{"compound": "SiH4 adsorbed on I-precovered (6.7 nm⁻²) Si-terminated Mo3Si(110)", "system": "1.35 nm² cell", "method": "rev-vdW-DF2", "remark": "an adsorbed state may be short-lived", "Si–H bond length in the adsorbate [Å]": 1.49}
{"compound": "the reaction TiF4* + Al* → TiF3* + AlF* on Al-terminated γ-TiAl(110) precovered with 17.5 Al per nm²", "system": "1.37 nm² cell", "method": "optB88-vdW//rev-vdW-DF2", "remark": "the same calculation in rev-vdW-DF2 missed its lab check on clean surfaces' barriers; the clean surface's value is doubtful; the barrier may be too low, as DFT didn't follow the whole path", "transition-state energy relative to that on the clean surface, both referenced to the gas phase [eV]": 1.24}
{"compound": "amorphous phase of In-Ga-Zn-O with 1:3:6 cation stoichiometry", "system": "O atom (neighbours Ga at 1.83 Å (which has 4 O), Ga at 2.00 Å (4 O), In at 2.22 Å (6 O); 5.35 Å from the defect) at an O vacancy holding one H (charge 0; as H on metal; the missing O was bonded to 1 Ga and 3 Zn; nearest metals Zn at 1.5 Å, Ga at 2.0 Å, Zn at 2.5 Å, Ga at 3.1 Å and Zn at 3.1 Å)", "method": "LAK on r2SCAN geometries", "remark": "not checked against measurements; a learned potential made the glass; this form is never the stable one in HSE06", "isotropic hyperfine interaction constant of the ¹⁷O nucleus [MHz]": -40.4, "¹⁷O HFC tensor principal value of least magnitude [MHz]": -30.3, "¹⁷O hyperfine principal value (intermediate in magnitude) [MHz]": -30.8, "largest-magnitude ¹⁷O A-tensor principal component [MHz]": -60.2}
{"compound": "a free-standing (101) film of 6 cation layers cut from tetragonal (P42/nmc) ZrO2", "system": "indexed on a 3.6 × 3.6 × 5.2 Å cell, bare, doped with 1 Al for Zr and 1 F for O per 45 Å² cell, dopants in the second cation layer", "method": "r2SCAN on r2SCAN+rVV10 geometries", "remark": "the same calculation in r2SCAN+rVV10 missed its lab check", "dopant segregation energy referenced to the central layers of the film (negative values favour segregation) [eV per Al]": -0.273}